Simulation summary

tetragonal MoSi$_2$(101)/monoclinic As$_2$Se$_3$(010), fit 2 by r2SCAN+rVV10 (remark: this method failed a lab check: work of separation) => work of separation 1.16 J/m²
Im-3m Cr(110) on P63/m LaBr3(10-10) by r2SCAN+rVV10 (remark: this method failed a lab check: work of separation) => work of separation 0.673 J/m²
tetragonal Sn(101)/hexagonal AlB$_2$(10$\bar{1}$1), fit 4 by r2SCAN+rVV10 => work of separation 1.37 J/m², closest atomic contact across the interface 2.41 Å, contact potential across the interface 0.00244 eV
cubic RbH(100)/zinc-blende ZnTe(100) by r2SCAN+rVV10 => work of separation 0.712 J/m², closest atomic contact across the interface 1.68 Å, interface dipole potential step ΔV -2.69 eV
In5P3S3 [Cm] by r2SCAN+rVV10 => magnetic moment 0.0 μB/atom
bcc V(110)/rhombohedral InSe(0001) by r2SCAN+rVV10 (remark: this method failed a lab check: work of separation) => work of separation 2.08 J/m²
orthorhombic W$_2$C(010)/orthorhombic VB(111) by r2SCAN+rVV10 => work of separation 5.23 J/m², closest atomic contact across the interface 1.69 Å, contact potential across the interface 0.0868 eV
hexagonal Ti(0001)/tetragonal CuBSe$_2$(101), fit 3 by r2SCAN+rVV10 => closest atomic contact across the interface 2.15 Å, interface dipole potential step ΔV -0.183 eV